EtCOOH adsorbed on hydroxylated monoclinic ZrO2(-111), with 4.5 bridging OH per nm², molecular adsorption, coverage 0.75 nm⁻² | r2SCAN+rVV10 (remark: at best metastable, as a reacted form is lower in r2SCAN+rVV10; a bond of the surface opens) | shortest bond from adsorbate O to surface Zr: 2.22 Å | shortest hydrogen bond (O-H···O, from the adsorbate's H to the acceptor): 1.33 Å | largest change in O-H bond length on adsorption: 0.139 Å | largest change in C-O bond length on adsorption: -0.074 Å
(213̄4) twin boundary of WC-structured TaN | r2SCAN meta-GGA (remark: not checked against measurements; a lower structure may exist; the cut leaves faces that lie above the crystal's plain ones) | work of separation: 3.96 J/m²
wurtzite GaN doped with 33.3% Yb on the cation sites, stress-free, Ga₃₂Yb₁₆N₄₈ SQS supercell, one configuration, monodomain | DFT-LDA (remark: the same calculation in r2SCAN+rVV10 missed its lab check) | piezoelectric constant d33: 16.5 pm/V | piezoelectric constant d31: -6.8 pm/V | piezoelectric constant d15: -4.7 pm/V | piezoelectric constant d33,f of a clamped film (along c): 8.67 pm/V
amorphous HfO2 with 6.7 OH per nm², S atom (in CH3O3S; bonded to 3 O and C) of reacted MeSO3H (split into CH3O3S (on Hf) and H (on O)), coverage 0.84 per nm² | r2SCAN+rVV10 (remark: one small patch, and a learned potential made the glass; other products may be lower) | shortest bond length S-O: 1.45 Å | longest bond length S-O: 1.49 Å | bond length S-C: 1.77 Å | height above the adsorbate-free surface's top heavy atom: -0.9 Å
the gas-phase reaction Ta(NEt)(OtBu)3 → Ta(NEt)(OH)(OtBu)2 + Me2C=CH2 | PBE0-D3(BJ) (remark: not checked against measurements) | activation enthalpy at 298 K (one step): 229.5 kJ/mol | activation entropy at 298 K and 1 bar (one step): 12 J/(mol K)
aqueous conversion of [Cu(C6H5O)(H2O)5]⁺ (octahedral, doublet, ligand bound by 1 phenolic O) to [Cu(C6H5O)(H2O)4]⁺ (square pyramidal, doublet, ligand bound by 1 phenolic O), balanced by liquid water; ligand, in any protonation state: phenolate | ωB97M-V/SMD//B3LYP-D4 with no outer waters (remark: not checked against measurements) | standard Gibbs energy change at 25 °C: 1.0 kJ/mol
loss of H⁺ from [Zr(OH)₃(H₂O)₃]⁺ to give [Zr(OH)₄(H₂O)₂] in water | DLPNO-CCSD(T)/CBS//B3LYP-D4 plus ωB97M-V/SMD solvation with no outer waters and a literature proton hydration energy (remark: the same calculation in ωB97M-V/SMD missed its lab check; the method's mean absolute error on like measurements is 4.4 log units) | pKa at 25 °C: 5.1
gas-phase reaction Cu(acac)2 + HF → CuF(acac) + Hacac, acac: acetylacetonato | ωB97M-V//PBE0-D3(BJ) (remark: not checked against measurements) | reaction enthalpy at 298 K: 71.6 kJ/mol | Gibbs energy of reaction at 298 K and 1 bar: 52 kJ/mol | Gibbs energy of reaction at 500 K and 1 bar: 38 kJ/mol | Gibbs energy of reaction at 700 K and 1 bar: 24 kJ/mol
C dangling bond (backed by three C, a C on a Si site of the top layer) with added H near the interface of SiO2 on the polar faces of 4H-SiC (model 4), 1.1 Å deep in 4H-SiC, interface 1, Si-face (0001) 4H-SiC/SiO₂ | r2SCAN meta-GGA (remark: one site in one model; a lower structure may be missing; the same calculation in HSE06 missed its lab check) | binding energy (positive if bound) relative to a free H atom (charge 0 before and after): 4.06 eV | binding energy (positive if bound) relative to a free H atom (Fermi level at the VBM of 4H-SiC): 3.01 eV | binding energy (positive if bound) relative to a free H atom (Fermi level at mid-gap of 4H-SiC): 4.06 eV | binding energy (positive if bound) relative to a free H atom (Fermi level at the CBM of 4H-SiC): 4.06 eV
pristine Cu(111), Si atom (bonded to 2 H, and to 2 Cu of the surface) of intact adsorbed SiH2I2, surface coverage 1.14 nm⁻² | PBEsol ΔSCF on r2SCAN+rVV10 geometries (remark: not checked against measurements; partly dissociated, with a bond stretched by over 18%; at best metastable, as a reacted form is lower) | core-level Si 2p3/2 binding-energy shift (relative to Si bonded to 2 H and 2 I in gaseous SiH2I2, after adding the adsorbate-free surface's work function): -2.83 eV
*SiBr₂Cl → *SiBrCl + *Br on t-WSi₂(112) (tetragonal phase, Si-terminated) | optB88-vdW//rev-vdW-DF2 (remark: the same calculation in rev-vdW-DF2 missed its lab check) | activation barrier from the adsorbed reactant: 0.23 eV
β-Si₃N₄, interstitial Ta atom (Taᵢ), charge +2, spin 3/2, about S6 symmetry, nucleus: N with 3 Si at 1.72 to 1.74 Å, 3.28 Å from the atom with the most spin, mean of 6 alike | r2SCAN on HSE06 geometries (remark: in a test radical the isotropic part was over 25% off the all-electron value) | isotropic ¹⁴N hyperfine coupling a: 1.86 MHz | axial ¹⁴N hyperfine coupling b (A∥ = a + 2b): 0.52 MHz
Ni_Co defect 0.1 Å beneath the Co/Si-terminated (100) surface of CoSi | BEEF-vdW on rescaled rev-vdW-DF2 geometries (remark: the same calculation in rev-vdW-DF2 missed its lab check on pure metals; the clean slab may be magnetic) | substitution energy (Ni taken from ferromagnetic solid Ni, Co returned to ferromagnetic solid Co): -0.32 eV
amorphous Ta2O5 with 4.7 OH per nm², MoCl5 adsorbed on a full inhibitor layer of butylphosphonic acid (bound by BuPO3H2 + OH* → PC4H10O3* + H2O; 4.7 per nm²), less one molecule per cell,, 1.27 nm² cell, gas at 10 Pa | transition-state theory on rev-vdW-DF2//r2SCAN+rVV10 (remark: not checked against measurements; one patch of a glass that a learned potential made; the reference layer relaxed to a lower form; the slab has a lower form; with estimated vibrations) | log10 of the equilibrium fractional coverage by the intact molecule, ignoring reactions (400 °C): -7.0
Si-doped Ge (Fd-3m, 3.4×10²⁰ cm⁻³, 0.781 at.% substitutional Si), non-SOC calculation, ordered array of neutral impurities, host at its undoped r2SCAN lattice constants, conduction band edge defined at L | r2SCAN meta-GGA (remark: not checked against measurements; other states lie between the host-like edges) | computed gap between the doped cell's filled and empty bands (at the sampled k-points): 0.401 eV
HF adsorbate on hydroxylated α-phase Al₂O₃(0001) with surface densities of 5.1 nm⁻² terminal OH and 5.1 nm⁻² bridging OH, molecular adsorption, coverage 0.73 nm⁻² | r2SCAN+rVV10 (remark: at best metastable, as a reacted form is lower in r2SCAN+rVV10) | shortest hydrogen bond (F-H···O, from the adsorbate's H to the acceptor): 1.41 Å | largest change in F-H bond length on adsorption: 0.088 Å
the reaction Al(N(CH3)2)I* → Al(N(CH3)2)* + I* on Al-terminated Al3Ta(110) | rev-vdW-DF2 | Al-I distance in the transition state (breaking bond): 5.52 Å | magnitude of the transition state's imaginary frequency (rigid slab): 14 cm-1 | zero-point correction to the forward barrier: -0.01 eV
bare Co(0001), reaction MoO2Cl2 → MoO2Cl* + Cl* at a full inhibitor layer of aniline (bound by aniline → C6H6N* + ½ H2; 2.0 per nm²), 1.47 nm² cell | rev-vdW-DF2//r2SCAN+rVV10 (remark: not checked against measurements; the inhibitors move aside, over an unknown barrier) | reaction energy (from the separated reactants to the adsorbed products): -2.43 eV
a-InGaO (In:Ga = 1:2), In atom (bonded to 6 O at 2.12 to 2.28 Å), quenched sample no. 1, free of defects | r2SCAN with semicore states (remark: such values missed their lab check, which had only other elements; a learned potential made the glass) | quadrupole coupling C_Q of ¹¹⁵In: 180 MHz
amorphous indium gallium zinc oxide with an atomic ratio of In:Ga:Zn = 1:3:6, O atom (bonded to 1 Ga and 3 Zn at 1.92 to 2.04 Å), quenched sample no. 1, free of defects | r2SCAN meta-GGA (remark: such values missed their lab check; a learned potential made the glass) | quadrupole coupling C_Q of ¹⁷O: -2.56 MHz | field-gradient asymmetry η: 0.54
surface-bound PH on silicon-terminated NiSi₂(111) | rev-vdW-DF2 | net Bader charge on the adsorbate: -0.51 e | work function change on adsorption (one adsorbate per 1.15 nm²): -0.06 eV | highest harmonic wavenumber of the adsorbate: 2202 cm-1
gaseous SbCl2(SMe), name: dichloro(methanethiolato)antimony | B2GP-PLYP-D3(BJ)//ωB97X-D3(BJ) (remark: not checked against measurements) | vertical ionization energy: 9.42 eV | adiabatic ionization energy: 8.96 eV | vertical electron affinity: 0.33 eV | adiabatic electron affinity: 1.68 eV | anion vertical detachment energy: 2.94 eV
amorphous In-Zn oxide (In:Zn = 1:3), Zn atom (neighbours O at 1.89, 1.99, 2.00 and 2.02 Å; nearest metal Zn at 2.61 Å; 3.93 Å from the defect) at interstitial H (charge +1; as a hydroxyl; nearest metals Zn at 2.5 Å, In at 2.6 Å, Zn at 2.6 Å, Zn at 2.6 Å and Zn at 2.6 Å) | HSE06 ΔSCF on r2SCAN geometries (remark: not checked against measurements; a learned potential made the glass; without the cell's charged background, about 0.2 eV higher per unit of positive charge) | core-level Zn 2p binding-energy shift (relative to its element's mean in the defect-free film): 0.16 eV
WC in P-6m2, free-standing 0.76 nm thick (10-10) film, 6 atomic layers, unlike faces with the top one C-terminated | RPBE on rescaled r2SCAN geometries (remark: this method missed its lab check on elements' work functions) | work function (mean of the top and bottom faces): 5.15 eV